DFT results

Crystal & Space group & Case & Method & Remark & Result \\
\hline
KLiTiCrSe4 & P2/m & - & r2SCAN & - & volume 21.8 Å³ per atom \\
Ca6SeTe5 & C2/m & - & PBEsol & - & formation energy -1.71 eV/atom \\
BaCaB4F16 & C2/m & - & N12-SX & - & conduction-band effective mass 1.17 m₀ \\
tetragonal Ga1 Ge1 V4 & #123 & - & PBEsol+DMFT & - & largest screened d-shell local moment in the paramagnetic phase 0.228 μB; largest instantaneous d-shell magnetic moment 1.896 μB; mass enhancement m*/m 1.303 \\
YInSe3 & P3m1 & sheet, 2 layers & r2SCAN+D3(BJ) & - & nearest-neighbor distance averaged over all atoms 2.636 Å; separation of the outermost nuclei along the surface normal 16.58 Å; avg. interlayer spacing 9.832 Å \\
FeAl & Pm-3m & Ru substituting for Al, 1 in 16 & vdW-DF-cx & - & average DOS within approximately ±0.4 eV of the Fermi level 1.175 states/eV per atom; spin polarization near the Fermi level -40.14 %; largest atomic spin magnetic moment 0.653 μB \\
rhombohedral vanadium aluminum carbide & #160 & - & r2SCAN & - & average DOS within approximately ±0.2 eV of the Fermi level 0.528 states/eV per atom; average Fermi velocity 3.327 10⁵ m/s \\
Ta2Nb4As3P3 & C2 & Sb substituting for P (next to 3 Nb and 3 Ta), 1 in 9 & r2SCAN & - & lattice parameter along the a axis 4.830 Å; b-axis length 11.66 Å; lattice constant c 7.617 Å; mean dopant–neighbour distance over the 6 closest atoms 2.699 Å; per-atom volume change ΔV/V$_{0}$ 1.810 % \\
tetragonal N2 Sb1 U2(100) slab & #139 & 7.6 Å thick layer & PBEsol+D3(BJ)-ATM & - & average DOS within approximately ±0.2 eV of the Fermi level 1.462 states/eV per atom; spin polarization near the Fermi level 60.02 %; largest atomic spin magnetic moment 0.846 μB \\
hexagonal Co3 Si1 & #194 & vanadium replacing Si, substituted fraction x = 1/6 & r2SCAN & - & lattice parameter along the a axis 4.903 Å; lattice constant c 3.918 Å; mean dopant–neighbour distance over the 12 closest atoms 2.445 Å; per-atom volume change ΔV/V$_{0}$ 0.676 % \\
Pd3AuTe8 & C2/m & neutral Pd vacancy (site 2 of 2), 36-atom cell & mBEEF & - & average DOS within approximately ±0.4 eV of the Fermi level 0.497 states/eV per atom \\
monoclinic C3 N4 Zr7 & #8 & B replacing C (B$_{C}$) (site 2 of 3), substituted fraction x = 1/9 & LDA & - & average DOS within approximately ±0.4 eV of the Fermi level 0.246 states/eV per atom \\
Cu3AuAg2In4Sn2 & Fmm2 & - & r2SCAN & - & formation energy -0.02 eV/atom \\
orthorhombic Al2 Cu4 Nb3 Rh4 Ti3 & #42 & - & r2SCAN & - & volume 14.7 Å³ per atom \\
RbInP & C2/m & (010) surface, 6.2 Å film & r2SCAN & - & electron affinity χ 2.49 eV \\
monoclinic Hf2 Pt1 S8 Ti1 & #10 & - & rev-vdW-DF2 & - & median of the energy distribution of optical transitions 2.666 eV \\
tetragonal strontium aluminum niobate & #87 & - & HSE06 & - & calculated widest DOS gap near the Fermi level E$_{F}$ 4.587 eV; calculated HOMO-LUMO energy gap ΔE$_{HL}$ 4.587 eV \\
cubic C1 Ga2 Nb3(001) slab & #213 & 5.3 Å thick layer & r2SCAN+D3(BJ) & - & E$_{vac}$ − E$_{F}$ 3.70 eV \\
monoclinic K2 Pb1 Se1 Te1 & #11 & - & PBEsol+D3(BJ) & doubtful: it includes the strain energy of another functional's geometry & formation energy -0.74 eV/atom \\
Au4InSi & P-1 & (100) surface, 8.9 Å film & r2SCAN & doubtful: the cells may differ in a second way, such as a distortion that only some of them made, so their differences needn't come from the stated change & average DOS within approximately ±0.2 eV of the Fermi level 0.329 states/eV per atom \\
hexagonal Ag1 Cs3 O1 & #194 & - & HSE06 & - & bulk modulus 6 GPa \\
tetragonal Fe2 Na1 Sb2 & #139 & - & LDA & - & net spin moment 0.86 μB/atom \\
cubic O7 Si2 V2 & #227 & S replacing O (S$_{O}$) (next to 4 V), substituted fraction x = 1/28 & r2SCAN+rVV10 & - & calculated widest DOS gap near the Fermi level E$_{F}$ 0.864 eV; calculated HOMO-LUMO energy gap ΔE$_{HL}$ 0.864 eV \\
CsPdBr3 & C2/m & (010) surface, 5.4 Å film & rev-vdW-DF2 & - & electron affinity χ 4.64 eV \\